Calculated properties

Calculations on I-42d MgGeAs2(001) on I4/mmm Ba2ZrO4(001) with r²SCAN+rVV10 with HSE06 band edges yield a valence band offset Ev(film) − Ev(substrate) of 3.43 eV and a conduction band offset Ec(film) − Ec(substrate) of 0.330 eV.